First-principles data

When Hf_Cu at the 1/2⟨110⟩ edge dislocation in Cu (#225) (1/2⟨110⟩(111) slip system, dislocation line along ⟨112⟩, one defect every 8.7 Å along the dislocation) is calculated with r²SCAN on PBEsol geometries (remark: this method missed its lab check), the defect–dislocation interaction energy, with attraction counted as positive is 0.53 eV.
When the reaction [C5H6O2]H* + Ru(EtCp)2 → [C5H6O2]Ru(EtCp)* + EtCpH (Ru(EtCp)2 = bis(ethylcyclopentadienyl)ruthenium) at a full inhibitor layer of acetylacetone (enol) (bound by Hacac → C5H7O2* + ½ H2; 2.5 per nm²) on bare ruthenium(0001) (A = 1.57 nm², P = 10 Pa) is calculated with transition-state theory on optB88-vdW//r²SCAN+rVV10 (remark: not checked against measurements; with estimated vibrations), the log10[k(250 °C)/s⁻¹] for the adsorbed precursor state reacting is -10.0.
When the pre-reactive complex for gas-phase ligand exchange between Nb(CH3)3Cl2 and SiH2Cl2 to form Nb(CH3)2Cl3 and SiH2ClCH3 (2S+1 = 1) is calculated with ωB97X-D3(BJ), the relative entropy at 298 K and 1 bar (vs. separated reactants) is -144.0 J/(mol K) and the Hirshfeld charge of the first reactant fragment is -0.01 e.
When the reaction Ni(tmeda)Cl2* → NiCl2* + tmeda* on Al/Ni-terminated NiAl(110) (tmeda: tetramethylethylenediamine) is calculated with harmonic transition-state theory on r²SCAN+rVV10//rev-vdW-DF2 (remark: the same calculation in rev-vdW-DF2 missed its lab check on barriers; may be bound too weakly, as this method favours another spin; the path may rise further; only an estimate, as no saddle converged), the log10(k_f/s⁻¹) at 200 °C is 8.6, the log10(k_f/s⁻¹) at 300 °C is 9.4, the log10(k_f/s⁻¹) at 400 °C is 10.0, the log10 of the reverse rate constant in s⁻¹ at 300 °C, per site at unit coverages is 5.9 and the log10 of the reactive sticking coefficient at 300 °C is 0.0.